{"compound": "half-Heusler SnPtZr", "method": "the relaxation of a second structure type (r2SCAN)", "calculated functional's gap in the ZrBeSi-type form [eV]": 0.00}
{"compound": "half-Heusler PdYSb", "method": "the relaxation of a second structure type (r2SCAN)", "calculated functional's gap in the ZrBeSi-type form [eV]": 0.00}